Computed values

Task: estimate the HSE06 result for V_O defect in the interface region of a-SiO2 on a-InGaZnO4 (site with 2 In and 1 Si neighbors in amorphous SiO2, 0.1 Å away from interface 2) (remark: one site in one model; shallow levels aren't counted; a nearby site is lower; a lower state of another sort isn't counted).
Answer: stable charge with the Fermi level at the VBM of amorphous InGaZnO4 2 e and stable charge with the Fermi level at the CBM of amorphous InGaZnO4 0.00 e